crystal, symmetry, method, median photon energy of the optical transitions [eV]
Cd2Zn2S2SeTe, C2, DFT (PBEsol), 4.909
AlLiSe2, Pmm2, DSH, 8.047